Calculated properties

MgCd3Se2Te2 (space group P3m1) by GGA-PBE → calculated direct band gap 0.429 eV
Co-Cu compound CoCu (space group P-6m2) by r2SCAN meta-GGA → N(E) within ~0.2 eV of EF 0.526 states/eV per atom, mean carrier speed at the Fermi energy 5.216 10⁵ m/s, electron spin polarization in an energy window around EF -45.08 %, maximum local spin moment 1.944 μB
WMo2S3Se3 (space group Cm), two-dimensional crystal, layer count 2 by rev-vdW-DF2 (remark: doubtful) → E_vac − E_CBM 3.91 eV
ZrTiO4, (001) film, about 8 Å thick ({001} on the underlying tetragonal axes) by GGA-PBE → E_vac − E_CBM 3.75 eV
magnesium telluride (MgTe) (space group P63mc), (10-10) face, t_film = 7.9 Å by PET-OMat-S (machine-learned potential) → E_surf 0.32 J m⁻²
Hf2CSn MAX phase, neutral N interstitial (N_i), 32-atom supercell, elemental reference states by SevenNet-0 (machine-learned potential) → defect formation enthalpy ΔHf -0.21 eV
SiCO4 (space group C2221) by GGA-PBEsol → electron effective mass m* 0.57 mₑ
ordered In0.4Ga0.6Sb (space group Imm2), (100) face, t_film = 8.9 Å by r2SCAN meta-GGA → E_surf 0.49 J m⁻²